Computed values

Calculations on CuPt-ordered InAs0.5Sb0.5 with SevenNet-0 (machine-learned potential) yield an E_f of -0.2 eV per atom.
Calculations on tetragonal NaNbO3 (P4/mbm) with PBE (remark: doubtful: it includes the strain energy of another functional's geometry) yield an E_f of -2.5 eV per atom. Experimentally, NaNbO3 (Pbcm) has a formation enthalpy of -1315.9 kJ/mol (298 K).
Calculations on W3TiSi2C6 (P31m) with PBEsol yield an E_f of 0.3 eV per atom.
With r2SCAN+D3(BJ), we obtain for ordered ZrSe1.5S0.5 (P2_1) an E_f of -1.6 eV per atom.
With SevenNet-l3i5 (machine-learned potential), we obtain for beta-Y2Si2O7 (C2/m) an E_f of -3.2 eV per atom.
With r2SCAN+rVV10, we obtain for NbFeSb (F-43m) an E_f of -0.3 eV per atom.
With PBE, we obtain for alpha-CdSO4 (remark: doubtful: it includes the strain energy of another functional's geometry) an E_f of -1.4 eV per atom. Experiment gives CdSO4 (Pmn21) a formation enthalpy of -926.17 kJ/mol, or -1.5999 eV/atom (298 K).
With PBE+D2, we obtain for ordered TiCl1.5IBr0.5 (Pm) (remark: doubtful: it includes the strain energy of another functional's geometry) an E_f of -1.5 eV per atom.